Simulation summary

Mg2Cd in Cmcm, +1.6% uniaxial strain along [010]
functional: MACE-MPA-0 (machine-learned potential)
strain-induced change in total energy: 0.734 meV per atom
tension-positive uniaxial stress: 0.662 GPa

FeCu3 in P4/mmm, +2.4% biaxial strain in the (001) plane, other dimensions held
functional: PET-OMat-S (machine-learned potential)
remark: doubtful
strain-induced change in total energy: 10.96 meV per atom
mean in-plane stress σ∥ (positive = tensile): 5.891 GPa

h-BN in P63/mmc, +3% equibiaxial strain in (0001), other strain components zero
functional: DFT (LDA)
strain-induced change in total energy: 51.44 meV per atom
mean in-plane stress σ∥ (positive = tensile): 29.54 GPa

ZrRuN2 in R-3m, strained +1.2% in shear between [0001] and [1-100]
functional: BLYP
strain-induced change in total energy: 0.844 meV per atom
shear stress τ: 1.986 GPa